Simulation summary

hybrid DFT (HSE06) gives a substitutional C impurity at the Si site in low quartz (silicon(IV) oxide) (charge +1, spin 1/2, about C1 symmetry, nucleus: O with 1 Si at 1.66 Å, with the most spin) a p contribution to the site's PAW-sphere spin magnetisation of 0.720 electrons.
hybrid DFT (HSE06) gives a complex of a substitutional C impurity at the O site and an O monovacancy in baddeleyite-type hafnium dioxide (charge +1, spin 1/2, on the O site with 4 Hf at a mean 2.20 Å and the O site with 3 Hf at a mean 2.08 Å, about C1 symmetry, nucleus: O with 3 Hf at 2.05 to 2.12 Å, 4.4 Å from the atom with the most spin) (remark: this charge is never the stable one) a p contribution to the site's PAW-sphere spin magnetisation of 0.014 electrons.